Calculated properties

compound, space group, functional, specific heat capacity at constant volume cV (T = 298 K) [J/(g K)]
MgSiS3, #11, r2SCAN+rVV10, 0.710
Li2BaSiSe4, #121, r2SCAN+rVV10, 0.367
triclinic BiNiO3, -, r2SCAN+U, 0.322
potassium zinc arsenide (K4ZnAs2), #166, r2SCAN+rVV10, 0.456
Cs2Mo3O9(SeO3), #173, r2SCAN, 0.412
Ba5V3O12F, #176, r2SCAN, 0.394
KSrBe2(BO3)2F, #176, r2SCAN, 0.725
TlMoO2(PO4), #70, r2SCAN, 0.368
SrHo2S4, Pnma, r2SCAN, 0.298
GaPSe4, #82, r2SCAN+rVV10, 0.329
Sr6CdHf(BO3)6, R-3, r2SCAN, 0.468
cesium chromium oxide (Cs2CrO4), #62, r2SCAN, 0.361